| Crystal | Symmetry | Theory | Remark | Formation energy [eV/atom] |
|---|---|---|---|---|
| N7Sc4Y3 | Immm, orthorhombic | PBEsol | - | -1.92 |
| Sr2PdPtPb6 | Amm2 | PBEsol | - | -0.38 |
| Co2Y3Zn | P4/mmm, tetragonal | HSE06 | - | -0.39 |
| Hf2SiN | P63/mmc | TM | - | -1.25 |
| HgSeTe2Zn2 | Imm2, orthorhombic | PBEsol+D3(BJ) | doubtful: it includes the strain energy of another functional's geometry | -0.29 |
| Ni2PdPtSi2 | P4mm, tetragonal | HSE06 | - | -0.78 |
| ordered GaSi0.25Ge0.75Te | Cm, monoclinic | PET-OMAD-S (machine-learned potential) | doubtful: it includes the strain energy of another functional's geometry | -0.20 |
| Pd2GeSi | Pmc21 | HSE06 | - | -0.59 |
| SrMgO2 | P4/nmm | SCAN | - | -2.96 |
| KHClI | Pm | HSE06 | - | -1.10 |
| GeC2N4 | Pn-3m | r2SCAN | doubtful: two programs disagree under PBEsol | 0.24 |
| ordered ZrSe1.5Te0.5 | P-6m2, hexagonal | rVV10 | - | -1.04 |